Simulation summary

At the LDA level, Na4H3F (P4/mmm) (+2.25% shear, axes [110] and [001]) shows a computed smallest direct gap of 4.376 eV.

At the PET-MAD-S 1.6 (machine-learned potential) level, ordered Sn0.25Si0.75C (Cm) shows a mean atomic volume of 11.7 Å³ per atom.

According to PBE, delafossite AgTaN2 (R-3m) has a mean atomic volume of 13.7 Å³ per atom.

At the PBE level, CoNiGeSi (P21/m) (on the lattice of PtNiGeSi) shows a computed band-gap energy of 0.00 eV.